Simulation summary

- clean Au(111), ordered monolayer of the carboxylic acid C13H10O2 (R-COOH → RCOO* + ½ H2, R = biphenyl-4-yl), surface density 3.92 molecules per nm², 2 in each cell: rev-vdW-DF2 (remark: without the herringbone reconstruction) avg. no. of bonds to substrate 2 per molecule, average O(molecule)–Au(surface) bond distance 2.24 angstrom
- clean Mo(110), ordered monolayer of the phosphonic acid C6H2F5O3P (R-PO(OH)2 → RPO3H* + ½ H2, R = pentafluorophenyl), surface density 3.58 molecules per nm², 2 in each cell: rev-vdW-DF2 avg. no. of bonds to substrate 3.5 per molecule, average O(molecule)–Mo(surface) bond distance 2.34 angstrom
- uncoated MgO(100) substrate, ordered monolayer of the thiol C6H6S (R-SH → RS* + H*, R = phenyl, H* on a surface anion), surface density 3.25 molecules per nm², 2 in each cell: rev-vdW-DF2 (remark: protons moved, so the layer isn't quite the equation's product) avg. no. of bonds to substrate 1 per molecule, average S(molecule)–Mg(surface) bond distance 2.88 angstrom
- clean Ir(111), ordered monolayer of the thiol C6HF5S (R-SH → RS* + ½ H2, R = pentafluorophenyl), surface density 3.14 molecules per nm², 2 in each cell: rev-vdW-DF2 (remark: a ring has leant over, and binds through its carbons) avg. no. of bonds to substrate 4.5 per molecule, average C(molecule)–Ir(surface) bond distance 2.14 angstrom, average S(molecule)–Ir(surface) bond distance 2.48 angstrom
- bare Ag(111), ordered monolayer of the thiol C6HF5S (R-SH → RS* + ½ H2, R = pentafluorophenyl), 3.97 molecules per nm², 2 per cell: rev-vdW-DF2 (remark: without the metal adatoms that real thiolates bind) avg. no. of bonds to substrate 3 per molecule, average S(molecule)–Ag(surface) bond distance 2.62 angstrom
- uncoated GaN(10-10) substrate, ordered monolayer of the carboxylic acid C8H8O2 (R-COOH → RCOO* + H*, R = benzyl, H* on a surface anion), surface density 4.06 molecules per nm², 2 in each cell: rev-vdW-DF2 avg. no. of bonds to substrate 1.5 per molecule, average O(molecule)–Ga(surface) bond distance 1.95 angstrom
- clean Ni(111), ordered monolayer of the amine C6H7N (R-NH2 → RNH2*, R = phenyl), surface density 3.21 molecules per nm², 1 in each cell: rev-vdW-DF2 avg. no. of bonds to substrate 1 per molecule, molecule–substrate bond length d(N–Ni) 2.06 angstrom